Calculated properties

| Formula | Symmetry | System | Theory | Remark | Result |
|---|---|---|---|---|---|
| CaYIr4 | F-43m | +1% biaxial strain in the (001) plane | PBEsol | - | electronic density of states near the Fermi level (within about 0.2 eV) 0.901 states/eV per atom; ΔE vs. the undeformed cell 2.806 meV per atom; mean in-plane stress σ_∥ (positive = tensile) 2.565 GPa |
| Fe3Co4Ge | P4/mmm | at 2 GPa | HSE06 | - | electronic density of states near the Fermi level (within about 0.2 eV) 0.130 states/eV per atom; spin polarization around the Fermi energy 99.69 %; largest on-site spin moment 3.325 Bohr magnetons |
| AlCuNiW | F-43m | - | MS2 | - | electronic density of states near the Fermi level (within about 0.2 eV) 0.934 states/eV per atom; mean Fermi speed 2.854 10⁵ m/s |
| AlMo | P4/mmm | - | PBEsol | - | electronic density of states near the Fermi level (within about 0.2 eV) 0.665 states/eV per atom; mean Fermi speed 6.832 10⁵ m/s |
| In4NiPd | P4/mmm | - | OFR2 | - | electronic density of states near the Fermi level (within about 0.2 eV) 0.426 states/eV per atom |
| TiRhCo2 | I4/mmm | at 4.5 GPa | HISS | - | electronic density of states near the Fermi level (within about 0.2 eV) 0.680 states/eV per atom; mean Fermi speed 3.507 10⁵ m/s |
| Heusler Pd2SnY | - | at 5 GPa | PBEsol+SOC | - | electronic density of states near the Fermi level (within about 0.2 eV) 0.510 states/eV per atom; mean Fermi speed 5.023 10⁵ m/s |
| CuHfNiPd | Pmmm | - | LDA (VWN) | - | electronic density of states near the Fermi level (within about 0.2 eV) 0.824 states/eV per atom; mean Fermi speed 2.768 10⁵ m/s |
| Rh3In | Pm-3m | - | PBEsol | - | electronic density of states near the Fermi level (within about 0.2 eV) 1.154 states/eV per atom; mean Fermi speed 2.901 10⁵ m/s; direction-averaged Drude plasma frequency 4.931 eV; bulk resistivity × MFP, directional mean 7.955 10⁻¹⁶ Ω m² |
| GeLa2Y | P4/mmm | - | LDA | - | electronic density of states near the Fermi level (within about 0.2 eV) 1.253 states/eV per atom; mean Fermi speed 3.243 10⁵ m/s |
| MoP3SiTa3 | Amm2 | - | HSE06 | - | electronic density of states near the Fermi level (within about 0.2 eV) 0.190 states/eV per atom |
| B2FeIrSr | I-4m2 | - | PBEsol | - | electronic density of states near the Fermi level (within about 0.2 eV) 0.689 states/eV per atom; spin polarization around the Fermi energy -38.15 %; polycrystalline shear modulus in the Voigt-Reuss-Hill approximation 55.75 GPa; E_VRH 139.8 GPa; elastic modulus C11 211.6 GPa; elastic modulus C12 62.32 GPa |
| AlSiSr | Cmcm | - | HLE17 | - | electronic density of states near the Fermi level (within about 0.2 eV) 0.480 states/eV per atom |
| ZrNiSi4 | R-3m | on the lattice of TiNiSi4 | HSE06 | - | electronic density of states near the Fermi level (within about 0.2 eV) 0.187 states/eV per atom |
| LaNiSi2 | R3m | - | PBEsol | - | electronic density of states near the Fermi level (within about 0.2 eV) 0.566 states/eV per atom; mean Fermi speed 3.528 10⁵ m/s; direction-averaged Drude plasma frequency 3.542 eV; unscreened plasma energy in the basal plane 3.806 eV; ħω_p,c 2.942 eV; bulk resistivity × MFP, directional mean 17.56 10⁻¹⁶ Ω m² |
| Ti3Au2NiGaAl2 | Amm2 | - | LDA | - | electronic density of states near the Fermi level (within about 0.2 eV) 0.821 states/eV per atom |
| Mn2CoZn | P4mm | +0.75% biaxial strain in the (100) plane | PBEsol | doubtful | electronic density of states near the Fermi level (within about 0.2 eV) 0.933 states/eV per atom; mean Fermi speed 1.473 10⁵ m/s; spin polarization around the Fermi energy 62.58 %; largest on-site spin moment 2.244 Bohr magnetons; ΔE vs. the undeformed cell 0.693 meV per atom; mean in-plane stress σ_∥ (positive = tensile) 1.292 GPa |
| C5Si2TiW2 | R3m | +2% uniaxial strain along [0001] | r²SCAN | - | electronic density of states near the Fermi level (within about 0.2 eV) 0.329 states/eV per atom; ΔE vs. the undeformed cell 5.081 meV per atom; uniaxial stress (tension positive) 6.984 GPa |
| TiPt6Pd | P4/mmm | +2% biaxial strain in the (001) plane | r²SCAN | - | electronic density of states near the Fermi level (within about 0.2 eV) 0.897 states/eV per atom; mean in-plane stress σ_∥ (positive = tensile) 4.914 GPa |
| AgIn2 | P63/mmc | - | r²SCAN | - | electronic density of states near the Fermi level (within about 0.2 eV) 0.336 states/eV per atom; direction-averaged Drude plasma frequency 7.168 eV; unscreened plasma energy in the basal plane 7.644 eV; ħω_p,c 6.107 eV; bulk resistivity × MFP, directional mean 11.78 10⁻¹⁶ Ω m²; in-plane ρλ product 10.75 10⁻¹⁶ Ω m² |
| NbRu2Al | Fm-3m | +1.5% biaxial strain in the (001) plane, other dimensions held | MS0 | - | electronic density of states near the Fermi level (within about 0.2 eV) 0.028 states/eV per atom; ΔE vs. the undeformed cell 11.24 meV per atom; mean in-plane stress σ_∥ (positive = tensile) 8.409 GPa |
| Mo2Rh | Fd-3m | - | v2-sregTM | - | electronic density of states near the Fermi level (within about 0.2 eV) 0.638 states/eV per atom |
| AgInNa2Se2 | P-6m2 | on the lattice of Na2AgAuSe2 | r²SCAN | - | electronic density of states near the Fermi level (within about 0.2 eV) 0.262 states/eV per atom |
| AlBaCu2S4 | I-42m | - | r²SCAN | - | electronic density of states near the Fermi level (within about 0.2 eV) 0.484 states/eV per atom |
| AgInY2 | P4/mmm | - | r²SCAN+SOC | - | electronic density of states near the Fermi level (within about 0.2 eV) 0.669 states/eV per atom; mean Fermi speed 3.897 10⁵ m/s |
| CuNbNi2 | P4/mmm | - | r²SCAN | - | electronic density of states near the Fermi level (within about 0.2 eV) 1.022 states/eV per atom; mean Fermi speed 2.770 10⁵ m/s |
| CaMg3 | Fm-3m | - | r²SCAN-L | - | electronic density of states near the Fermi level (within about 0.2 eV) 0.556 states/eV per atom; mean Fermi speed 6.287 10⁵ m/s |
| Al2Au2CuTi2Zn | P-4m2 | on the lattice of Sc2Au2CuZnAl2 | LDA | - | electronic density of states near the Fermi level (within about 0.2 eV) 0.757 states/eV per atom |
| MnTaV2 | Immm | - | PBEsol | - | electronic density of states near the Fermi level (within about 0.2 eV) 0.720 states/eV per atom; mean Fermi speed 4.084 10⁵ m/s; polycrystalline shear modulus in the Voigt-Reuss-Hill approximation 79.78 GPa; E_VRH 214.2 GPa; Poisson's ratio (Voigt–Reuss–Hill average) 0.343; v_L (polycrystal) 5.649 km s⁻¹ |
| GaHfTaZn | I-4m2 | - | LDA | - | electronic density of states near the Fermi level (within about 0.2 eV) 0.541 states/eV per atom; mean Fermi speed 4.840 10⁵ m/s |
| CuGaLaNi | R3m | +3% uniaxial strain along [1-100] | LDA | - | electronic density of states near the Fermi level (within about 0.2 eV) 0.705 states/eV per atom; mean Fermi speed 3.869 10⁵ m/s |
| Mg2LaAg | F-43m | - | MS0 | - | electronic density of states near the Fermi level (within about 0.2 eV) 0.506 states/eV per atom; mean Fermi speed 3.582 10⁵ m/s |